Simulation summary

Within a learned potential, at 300 K with vibrations, on a structure that the potential relaxed and DFT didn't, hexagonal zirconium rhodium nitride Zr5Rh3N (P6_3/mcm) is found to have a finite-temperature volume V at 300 K (MLIP, vibrations included) of 16.97 Å³ per atom. tetragonal magnesium technetium antimonide MgTcSb (P4/nmm) was studied in a learned potential, at 300 K with vibrations, on a structure that the potential relaxed and DFT didn't, where its finite-temperature volume V at 300 K (MLIP, vibrations included) equals 20.01 Å³ per atom. HoCoPd8 (P4/m) was studied in a learned potential, at 300 K with vibrations, on a structure that the potential relaxed and DFT didn't, where its finite-temperature volume V at 300 K (MLIP, vibrations included) equals 15.45 Å³ per atom. Within a learned potential, at 300 K with vibrations, on a structure that the potential relaxed and DFT didn't, orthorhombic strontium osmium boride SrOsB4 (Cmmm) is found to have a finite-temperature volume V at 300 K (MLIP, vibrations included) of 10.98 Å³ per atom. Nd3N2Se (P-3m1) was studied in a learned potential, at 300 K with vibrations, on a structure that the potential relaxed and DFT didn't, where its finite-temperature volume V at 300 K (MLIP, vibrations included) equals 19.35 Å³ per atom. Within a learned potential, at 300 K with vibrations, on a structure that the potential relaxed and DFT didn't, cubic calcium rhodium antimonide Ca5Rh6Sb6 (Im-3m) is found to have a finite-temperature volume V at 300 K (MLIP, vibrations included) of 21.36 Å³ per atom. Within a learned potential, at 300 K with vibrations, on a structure that the potential relaxed and DFT didn't, trigonal Li7Mn2O6F3 (P-31m) is found to have a finite-temperature volume V at 300 K (MLIP, vibrations included) of 8.26 Å³ per atom. Within a learned potential, at 300 K with vibrations, on a structure that the potential relaxed and DFT didn't, orthorhombic La-Pd-Sn compound LaPdSn (Imm2) is found to have a finite-temperature volume V at 300 K (MLIP, vibrations included) of 24.19 Å³ per atom.